Computed values

At the DFT (r2SCAN) level, hexagonal tantalum phosphide (P6̄m2, No. 187) shows a ΔE_f of -1.01 eV atom⁻¹.